{"compound": "B2 Na2 O6 Pb1", "space_group": "R3̄, rhombohedral", "method": "DFT-r2SCAN", "formation enthalpy [eV per atom]": -2.0}
{"compound": "Er1 Pt2 Si2", "space_group": "P4/nmm, tetragonal", "method": "DFT-r2SCAN", "remark": "4f moments left out", "net spin moment [μB per atom]": 0.0}